Simulation summary

We ran optB88-vdW//rev-vdW-DF2 on the reaction Rh(MeCp)(chd)* → Rh(chd)* + (MeCp)* on Rh(111) precovered with 5.7 NH per nm² (1.57 nm² cell, chd: 1,3-cyclohexadiene) (remark: the same calculation in rev-vdW-DF2 missed its lab check on clean surfaces' barriers; the barrier may be far too high, as the path may not begin at the reactant's lowest pose; DFT didn't follow the whole path) and found that its Ea from the adsorbed reactant is 1.42 eV and its apparent activation barrier, referenced to the gas-phase reactant is 0.38 eV. We ran rev-vdW-DF2 on HCOOH* → HCO* + OH* on CO-precovered Ir(211) (9.1 CO/nm²) (cell cross-section 1.09 nm^2) (remark: this method missed its lab check on clean surfaces' barriers) and found that its Ea from the adsorbed reactant is 1.20 eV, its reverse activation energy relative to the separately adsorbed products is 0.68 eV, its apparent activation barrier, referenced to the gas-phase reactant is 0.61 eV and its change in apparent activation energy relative to the clean surface, both measured from the gas phase is 1.24 eV.